DFT results

1. Ru(acac)2 adsorbate on the Al/Ru-terminated RuAl(110) slab, acac: acetylacetonate: rev-vdW-DF2 shortest Ru-Al distance (adsorbate Ru, surface Al) 2.51 Å, shortest Ru(adsorbate)–Ru(surface) bond length 2.81 Å, shortest C-Ru distance (adsorbate C, surface Ru) 2.21 Å, shortest O-Ru distance (adsorbate O, surface Ru) 2.12 Å, shortest O-Al distance (adsorbate O, surface Al) 1.92 Å, maximum C-C bond length within the adsorbate 1.52 Å